Sr3ZnCuO5 (Imm2) | DFT-HSE06 | formation energy from the elements -2.03 eV atom⁻¹
AlGa3SbP3 (Pm, #6) | DFT (LDA) (remark: doubtful: it includes the strain energy of another functional's geometry) | formation energy from the elements -0.33 eV atom⁻¹
IrYP (P-62m, #189) | r2SCAN+SOC | formation energy from the elements -1.23 eV atom⁻¹
calcium indate (Fd-3m, #227) | SevenNet-0+D3(BJ) (machine-learned potential) | formation energy from the elements -2.12 eV atom⁻¹